Within DFT (r2SCAN), Co2PtRh12 intermetallic (I4/m, No. 87) is found to have a formation energy of 0.01 eV/atom. In3AlGaSbAs4 (Cm) was studied in DFT-PBEsol, where its volume equals 27.0 Å³/atom. Within r2SCAN+D3(BJ), Se substituting for C (site 3 of 3) in AgC4N3 (Cm) (1 in 16) is found to have a lattice constant a of 11.79 Å, a lattice constant b of 8.083 Å, a lattice constant c of 6.082 Å, a mean distance from the doped site to its nearest neighbour of 1.675 Å and a change in volume per atom of 1.963 %. In experiments on undoped YTiO3 (orthorhombic perovskite, Pnma), the band gap is 1.0 eV (Mott gap). P substituting for O (5-fold site) in perovskite YTiO3 (Pnma) (1 in 24) was studied in HISS (remark: doubtful), where its computed widest gap near the Fermi level equals 1.771 eV. Within hybrid DFT (HSE06), the (100) Y3Fe2B2N3 surface (I4/mmm, No. 139) (film thickness 6.8 Å) is found to have a computed band gap of 0.00 eV. The (101) surface of titanium antimonide Ti3Sb (I4/mcm, No. 140) (film thickness 9.3 Å) was studied in PET-OMAD-S (machine-learned potential), where its surface energy equals 1.55 J/m2. Within DFT-PBEsol, Ba3NiRu2Ir3As6 (F222, No. 22) is found to have a volume of 20.6 Å³/atom. A neutral vacancy on the La sublattice (V_La) in lanthanum manganese gold nitride La2MnAuN (P4/mmm, No. 123) (30-atom supercell) was studied in DFT-PBEsol (remark: doubtful), where its density of states within about 0.4 eV of the Fermi level equals 0.754 states/eV per atom, its spin polarisation near the Fermi level equals -6.24 %, its net spin moment of the cell equals 5.179 μB and its largest spin moment on one atom equals 2.119 μB. the (001) ordered Si0.5Ge0.5 surface (C2/m, No. 12) (13.4 Å layer with hydrogen surface passivation) was studied in optB88-vdW (remark: doubtful: the cell's symmetry or starting geometry may have kept it from a lower structure), where its ionization energy equals 4.92 eV. The (001) surface of lanthanum palladium arsenide La2PdAs (Cmcm, No. 63) (film thickness 8.7 Å) was studied in DFT (r2SCAN), where its density of states within about 0.2 eV of the Fermi level equals 0.803 states/eV per atom. Within DFT-PBEsol, a neutral O interstitial in SrCaY4S8 (R3m) (28-atom cell, from the pure elements) is found to have a formation energy of -1.50 eV. the (100) ordered Ba0.5Sr0.5Au2 surface (Immm, No. 71) (film thickness 7.1 Å) was studied in DFT-PBEsol, where its density of states within about 0.2 eV of the Fermi level equals 0.280 states/eV per atom. Within DFT (LDA), the magnesium vanadium iodide MgVI4 (P2/m, No. 10) is found to have a hole mass (harmonic mean over directions) of 2.962 m_e and a largest spin moment on one atom of 2.493 μB. Within DFT (r2SCAN), a (100) film of Ti6RuFe intermetallic (~11 Å thick ({110} of the parent tetragonal lattice)) is found to have a density of states within about 0.2 eV of the Fermi level of 1.058 states/eV per atom. the rubidium iridium oxide Rb4IrO4 (I4/m, No. 87) was studied in DFT-PBEsol (remark: not the ground state), where its formation energy equals -1.20 eV/atom. A neutral Si vacancy (next to 2 Co, 4 Ni and 3 Pt) in CoPt4Ni3Si4 (Pm) (24-atom cell) was studied in optB88-vdW, where its density of states within about 0.4 eV of the Fermi level equals 0.609 states/eV per atom.